Simulation summary

Q: What does r2SCAN meta-GGA give for NaCrO2 (C2/m)?
A: The highest spin magnetic moment among all atomic sites is 2.816 μB.

Q: What does GGA-PBEsol give for the (101) surface of Gd$_{2}$O$_{2}$Se (I4/mmm) (3.6 Å thick layer)?
A: The highest spin magnetic moment among all atomic sites is 6.769 μB.

Q: What does GGA-PBEsol give for the (110) surface of EuO (Fm-3m) (8.8 Å thick layer)?
A: The highest spin magnetic moment among all atomic sites is 6.591 μB.

Task: estimate the GGA-PBEsol result for the (11-20) surface of AgCrSeTe (R3m) (7.5 Å thick layer).
Answer: highest spin magnetic moment among all atomic sites 3.376 μB